Computed values

Calculations on an O atom (bonded to 3 In and 1 Ga; 3.74 Å from the defect) at an O vacancy holding one H (charge -1; as H on metal; the missing O was bonded to 2 In and 1 Ga; nearest metals Ga at 1.5 Å, In at 2.0 Å, In at 2.6 Å, In at 3.2 Å and Ga at 3.2 Å) in non-crystalline In-Ga oxide of metal composition In:Ga = 2:1 with HSE06 on r²SCAN geometries (remark: such values missed their lab check; a learned potential made the glass; it may ionize in a larger cell; metals trap two of the electrons, and in HSE06 such forms are almost never as stable as charge +1; the sign means little, as η is near 1) yield a ¹⁷O quadrupolar coupling constant C_Q of 2.44 MHz.
With rev-vdW-DF2, we obtain for the band of the wag of NH2 bonded to Ge (mixed with the Ge-N stretch of NH2 bonded to Ge; one mode per cell) at the reacting site after the step NH3(g) → NH2* + H* (at neighbouring atoms of two dimers in one row (bare Ge and bare Ge)) on clean 2×1-reconstructed Si(001) surface (2.4 nm² cell) (remark: not checked against measurements; the product may have lower forms) an absolute IR intensity A per cell (E-field perpendicular to the surface) of 4.8 km/mol.
Calculations on a short-circuited metal-ferroelectric-metal capacitor with (001)-oriented Pca21 Hf0.5Zr0.5O2 and RuAl(110) electrodes (8 cation planes thick, ordered alloy, CsCl-type RuAl strained to fit the film, abrupt single-domain model, polarization counted from cubic fluorite, with 1/2 N added for each outermost cation at its top interface, polarized toward the top interface, planes counted from the interface that the polarization points away from) with r²SCAN+rVV10 (remark: not checked against measurements) yield a DOS at the Fermi level in cation layer 7 of 0.0039 per eV per cation and a DOS at the Fermi level in cation layer 8 of 0.067 per eV per cation.
With HSE06 ΔSCF on r²SCAN+rVV10 geometries, we obtain for a surface O atom (bonded to 3 La, and to Al of the adsorbate; 0.3 Å below the adsorbate-free surface's top heavy atom) beside the adsorbed product of the step O-H* + AlCl3 → O-AlCl2* + HCl on (0001)-oriented hexagonal La2O3 with a hydroxylated surface carrying 10.0 OH sites per nm² (coverage 0.83 per nm²) (remark: its lab check passed, but had no case like this; one of several forms of this termination; the surface is metastable, as it has a lower form; the product may have lower forms; a little less sure, as it converged slowly) a BE(O 1s) relative to E_vac of the surface prior to adsorption (single-line experimental calibration) of 532.84 eV.
Calculations on a polar o-phase (Pca21) ZrO2 (100) film with 6 layers of metal ions and vacuum on both sides (polar axis c, 1×2 cell, bare, doped with 2 Sm for Zr and 1 O vacancy per 51 Å² cell, dopants in the second cation layer) with LDA on r²SCAN+rVV10 geometries (remark: the same calculation in r2SCAN+rVV10 missed its lab check; the doped film is only metastable with the dopants in the middle; includes a rearrangement of a face with the dopants in the middle) yield an E_seg, energy with the dopants at the segregated site minus that with them at the film center of -0.205 eV per Sm.
Calculations on the recoil ejection of GeCl from the surface of (100)-oriented Si0.5Ge0.5 (2×1 surface reconstruction, termination of 1 Cl/dimer atom) (kick along the outward normal to the group GeCl as a whole, which has 3 Ge-Si bonds to the surface and whose Ge lies 2.09 Å below the highest atom, 1.22 nm² cell at 0 K, one trajectory after a recoil of 7.903 eV) with r²SCAN molecular dynamics yield a GeCl kinetic energy perpendicular to the surface at 14.89 fs of 6.97 eV, a GeCl kinetic energy perpendicular to the surface at 30.23 fs of 5.11 eV, a GeCl kinetic energy perpendicular to the surface at 47.64 fs of 3.33 eV, a GeCl kinetic energy perpendicular to the surface at 72.06 fs of 2.31 eV, a GeCl kinetic energy perpendicular to the surface at 95.91 fs of 1.75 eV and a GeCl kinetic energy perpendicular to the surface at 127.71 fs of 1.22 eV.
Calculations on Cd-Se bond breaking by HF(aq) in CdSe modeled as a Cd(OH)(H2O)2-SeH cluster (3 further explicit waters, etchant at 1 mol/L, a path on which the metal first binds the new group) with r²SCAN-D4/SMD//B3LYP-D4 (remark: this method missed its lab check; the metal has fewer neighbors than in many solids, so may react far more easily than its film; the metal may hold too few waters; ωB97M-V's barriers on metals are below measured ones) yield an activation free energy at 25 °C (largest rise from the reactants or any earlier minimum) of 62.4 kJ mol⁻¹ and a log10 k (Eyring, per bond, k in s⁻¹, 25 °C, 1 M etchant) of 1.9.
With LAK on r²SCAN geometries, we obtain for a Zn atom (with a share of the trapped electrons; neighbours O at 1.91, 1.95 and 2.02 Å; nearest metal In at 2.60 Å; 2.06 Å from the defect) at an O vacancy with one H 3.1 Å away (charge -1; as H on metal; the missing O was bonded to 2 Ga and 1 Zn; the metals nearest to the vacant site are In at 1.8 Å, Zn at 2.1 Å, Ga at 2.7 Å, In at 3.0 Å and Ga at 3.1 Å) in a-InGaZnO (In:Ga:Zn = 1:1:2) (remark: such values missed their lab check; a learned potential made the glass; it may ionize in a larger cell; metals trap two of the electrons, and in HSE06 such forms are almost never as stable as charge +1) a ⁶⁷Zn quadrupole coupling C_Q (eQV_zz/h) of 23.7 MHz and an asymmetry parameter of the nuclear quadrupole interaction of 0.36.
With HISS, we obtain for N_{O} in α-alumina [R-3c, No. 167] (net spin 1 μB at charge +2 and 0 μB at charge +1) (remark: the spin is unsure; this method missed its lab check) a transition level ε(2+/1+) measured from the VBM of 1.76 eV and a transition level ε(2+/1+) measured down from the CBM of 7.69 eV.
With r2SCAN, we obtain for an O atom (bonded to 1 In and 2 Ga; 2.54 Å from the defect) at interstitial H (charge -1; as H on metal; nearest metals Ga at 1.6 Å, Ga at 2.7 Å, Ga at 2.9 Å, Zn at 3.2 Å and Zn at 3.4 Å) in amorphous In-Ga-Zn oxide (In:Ga:Zn = 1:2:1) (remark: not checked against measurements; a learned potential made the glass; usually not the lowest form at this charge; without the cell's charged background, about 0.2 eV higher per unit of positive charge; with the core hole its sign may differ) an initial-state O 1s core-level binding energy shift relative to the O average in the defect-free film of 0.37 eV and an initial-state chemical shift of the O 1s XPS binding energy from the same atom's defect-free value of -0.08 eV.
Calculations on *Si3H8 + *Br → *SiH3SiH2SiH2 + *HBr on tetragonal MoSi2(112), Si-terminated, with 6.5 Br/nm² preadsorbed (1.24 nm² cell) with rev-vdW-DF2 (remark: the layer has a lower arrangement that the search missed; the barrier may be too high, as the path starts above the reactants' lowest state; the surface itself rearranges; the layer rearranges into a higher form than its reference, and a lower one may exist) yield a Si-H bond length in the transition state (breaking bond) of 1.84 angstrom, a forming H-Br bond distance at the TS of 1.67 angstrom, a ν_imag of the transition state (magnitude, slab frozen) of 247 cm⁻¹, a transition-state net Bader charge of the adsorbate of -0.11 e and a ΔZPE‡ (forward) of -0.10 eV.
With HSE06 ΔSCF on r²SCAN geometries, we obtain for a nearest-neighbor O_{As}–Cu_{Ga} pair in zinc blende gallium arsenide [F-43m, No. 216] (charge -1, atom: O with 3 Ga at 2.01 Å, part of the defect) (remark: such values missed their lab check; one k-point can split like atoms by about 0.3 eV) an O 1s core-level shift with respect to O_As in the +1 charge state of -0.42 eV.
With r2SCAN, we obtain for an O atom (neighbours In at 2.07 Å (which has 5 O), In at 2.15 Å (5 O), In at 2.21 Å (6 O), In at 2.30 Å (6 O)) in amorphous form of In2O3 (defect-free, quenched sample 5) (remark: not checked against measurements; a learned potential made the glass) an initial-state O 1s core-level binding energy shift relative to the O average in the defect-free film of 0.23 eV.
Calculations on the Zr_Ti defect 5.1 Å beneath the Si/Ti-terminated (0001) surface of Ti5Si3 with rev-vdW-DF2 (remark: this method missed its lab check on pure metals) yield an energy to replace one titanium atom with zirconium using the elemental solids as reservoirs of -0.11 eV.
With r²SCAN+rVV10 on rev-vdW-DF2 geometries, we obtain for an ordered monolayer of the thiol C11H25NS (R-SH → RS* + ½ H2, R = 11-aminoundecyl) on clean Ir(111) (3.93 molecules per nm², 1 per cell) (remark: this kind of calculation missed its lab check; such changes were mostly too negative) a work function change upon coating of -2.94 eV.
Calculations on the Cu_Al defect in the topmost plane of the Al-terminated (100) surface of NiAl with BEEF-vdW on rescaled rev-vdW-DF2 geometries (remark: the same calculation in rev-vdW-DF2 missed its lab check on pure metals; the clean slab may be magnetic) yield an energy to replace one aluminum atom with copper using the elemental solids as reservoirs of 0.14 eV.
With rev-vdW-DF2 + harmonic transition-state theory, we obtain for S ingress at the Si-terminated (011) face of IrSi (axes b < a < c, 1.3 S atoms/nm², from its most stable site on the surface to that up to 2.15 Å deep) (remark: not checked against measurements; a whole plane shifted sideways, so it may depend on the slab's size; a lower route may have been missed; the saddle leads to a state with a displaced host atom) a log₁₀[k(200 °C)/s⁻¹] of -32.5, a log₁₀[k(300 °C)/s⁻¹] of -24.6 and a log₁₀[k(400 °C)/s⁻¹] of -19.1.
With rev-vdW-DF2, we obtain for SiF4 on the Si/Ti-terminated C54 TiSi2(131) surface (a < b < c setting) an adsorption-induced change in zero-point energy of 0.02 eV, a total net Bader charge summed over the adsorbate atoms of -0.07 e, a change in work function due to adsorption of one adsorbate per 1.11 nm² of -0.30 eV and a highest harmonic wavenumber of the adsorbate of 1007 cm⁻¹.
Calculations on a nearest-neighbor C_{N}–Be_{Al} pair in 2H-aluminum nitride (charge 0) with r2SCAN yield a Bader charge of one Al atom 4.1 Å from the defect center of 2.40 e.
With r²SCAN+rVV10, we obtain for the Cr(001)/P4mm-PbZr0.5Ti0.5O3(001)/Cr(001) junction in short circuit (16 cation planes thick, ending in (Zr,Ti)O2 below and PbO above, ordered alloy, bcc Cr strained to fit the film, abrupt single-domain model, polarized away from the top interface, at the interface that the polarization points away from) (remark: not checked against measurements) a number of contacts from film O to electrode Cr, normalized by interface area of 6.3 per nm², a shortest contact distance between film O and electrode Cr atoms of 1.69 angstrom, a mean separation of film O and electrode Cr atoms in contact across the interface of 1.71 angstrom, a number of contacts from film Pb to electrode Cr, normalized by interface area of 6.3 per nm², a shortest contact distance between film Pb and electrode Cr atoms of 2.66 angstrom and a mean separation of film Pb and electrode Cr atoms in contact across the interface of 2.66 angstrom.
With r²SCAN-D4/SMD//B3LYP-D4, we obtain for Si-H oxidation in Si(OSiH3)(SiH3)2-H by aqueous ClO⁻ (Si native oxide cluster model) (3 further explicit waters, etchant at 1 mol/L, multistep oxidation) (remark: this method missed its lab check; no saddle was found, so a constrained structure stands in for it; in ωB97M-V/SMD it lies below a neighboring minimum, so is no barrier from that side) a free energy of the Si–O bond-forming transition state TS1 relative to the isolated reactants at 25 °C of 24.6 kJ mol⁻¹.
With r²SCAN+rVV10 on rescaled PBEsol geometries, we obtain for the (7 7 -1) free surface of Rh (rhodium) [Fm-3m, No. 225] (unreconstructed, vicinal to (110)) (remark: not checked against measurements; run without spin, though a magnetic state lies lower) a γ_surf of 3.00 J/m².
With r²SCAN+rVV10//rev-vdW-DF2, we obtain for CH2CH2OH on acac-precovered Mo(110) (2.3 acac/nm²) (1.75 nm² cell, acac: acetylacetonate) (remark: the same calculation in rev-vdW-DF2 missed its lab check on clean surfaces; the layer has a lower arrangement that the search missed) a formation energy referenced to gas-phase CH4, H2O and H2 of 1.26 eV.
Calculations on BP (F-43m) with Si on 1.56% of the B sites (6.7×10²⁰ cm⁻³) (periodic array of neutral dopants, at the undoped r2SCAN lattice, no spin-orbit coupling) with LAK on r²SCAN geometries (remark: not checked against measurements) yield a Fermi level referenced to the CBM in the charged, jellium-compensated undoped cell with as many conduction electrons of 0.188 eV.
Calculations on the surface reaction CH4* → CH3* + H* over Si-terminated NbSi2(10-12) with a preadsorbed CH3 density of 7.8 per nm² (1.53 nm² cell) with RPBE//rev-vdW-DF2 (remark: the surface itself rearranges; the layer rearranges into a higher form than its reference, and a lower one may exist; may include a further rebuilding of the surface) yield a reverse barrier height, E_b,rev, from products at infinite separation on the surface of 0.85 eV.
Calculations on an In atom (bonded to 5 O; 3.84 Å from the defect) at interstitial H (charge -1; as a hydroxyl; nearest metals Zn at 2.7 Å, Ga at 2.7 Å, Ga at 2.9 Å, In at 2.9 Å and Ga at 3.2 Å) in a-InGaZnO (In:Ga:Zn = 1:3:2) with r2SCAN (remark: not checked against measurements; a learned potential made the glass; metals trap two of the electrons, and in HSE06 such forms are almost never as stable as charge +1; without the cell's charged background, about 0.2 eV higher per unit of positive charge; with the core hole its sign may differ) yield an initial-state In 1s core-level binding energy shift relative to the In average in the defect-free film of 0.24 eV and an initial-state chemical shift of the In 1s XPS binding energy from the same atom's defect-free value of 0.01 eV.
Calculations on the recoil ejection of HfCl from the surface of initially bare amorphous HfO2 surface modified by 0.8 added HCl per nm² (kick along the outward normal to the group HfCl as a whole, which has 5 Hf-O bonds to the surface and whose Hf lies 2.21 Å below the highest atom, 1.19 nm² cell at 0 K) with RPBE on r²SCAN geometries (remark: not checked against measurements; a learned potential made the glass) yield an unrelaxed removal energy of neutral HfCl (all atoms fixed) of 17.30 eV.
Calculations on the gas-phase proton-transfer reaction Ga(C2H5)3 + CH3SH → Ga(C2H5)2(CH3S) + C2H6 with PBE0-D3(BJ)//ωB97X-D3(BJ) yield a heat of reaction ΔH at 298 K of -119.2 kJ mol⁻¹.
With HSE06, we obtain for a near-interface Si vacancy with added H at Si4O5N2 on Si(001) (3.4 Å into the Si from interface 1) (remark: one site in one model; this method missed its lab check) an ε(+1/0) − E_VBM, Si of 0.10 eV and an ε(0/-1) − E_VBM, Si of 0.73 eV.
Calculations on SiHF* → SiH* + F* on the Ni/Si-terminated NiSi(010) surface (lattice parameters b < a < c) with RPBE//rev-vdW-DF2 (remark: the barrier may be far too high, as the top wasn't joined to the reactant; no saddle, as the path falls straight to the products) yield an E_a along the proposed path (from the adsorbed reactant) of 0.53 eV.
Calculations on a freestanding [001]-oriented nanowire, 0.92 nm in diameter, of HfSi2 (hafnium disilicide) [Cmcm, No. 63] (15 atoms per repeat, as Hf5Si10) with r2SCAN (remark: partly reconstructed from the ideal cut; magnetic here, unlike the bulk, perhaps spuriously) yield a maximum atomic magnetic moment of 0.35 Bohr magnetons, an algebraically smallest magnetic moment on any atom (largest moment defined as positive) of -0.01 Bohr magnetons and a net total of the atom-resolved magnetic moments (15-atom cell) of 0.51 Bohr magnetons.
With HSE06 on r²SCAN+rVV10 geometries, we obtain for antipolar orthorhombic (Pbca) ZrO2 with Zn on 3.12% of the cation sites and compensating vacancies on 1.56% of the O sites (clamped to the polar phase's (111) plane at -2% biaxial strain, in its own lowest orientation, one quasi-random Zr31ZnO63 cell) (remark: not checked against measurements) a computed bandgap (counting any defect levels) of 5.17 eV.